DFT results

[r2SCAN] NiAs-type IrSb: formation energy = -0.23 eV per atom
[PBE] Gd3H2O2Cl2 (P-3m1): formation energy = -2.23 eV per atom
[r2SCAN] TiOF2 (#187): formation energy = -3.53 eV per atom
[r2SCAN] Na(NH3)H (Cc): formation energy = -0.27 eV per atom